Within r²SCAN, 6H-SiC (P63mc) (started as P63mc (form 2)) is found to have an energy relative to the P63mc (form 1) structure of -0.21 meV/atom.